Computed values

| formula | space group | theory | remark | energy of formation [eV per atom] | lab value |
|---|---|---|---|---|---|
| lead bismuth tantalum oxide (Pb2BiTaO6) | #25 | TPSS | doubtful: it includes the strain energy of another functional's geometry | -1.72 | - |
| thallium carbide (Tl4C3) | #166 | PBE | - | 1.62 | - |
| Au3AsSe4 | I-42m | vdW-DF-C09 | - | 0.25 | - |
| HfO2 (hafnium oxide) | #152 | PBEsol | - | -3.28 | HfO2 (phase not stated): formation enthalpy -271.5 kcal/mol (298 K) |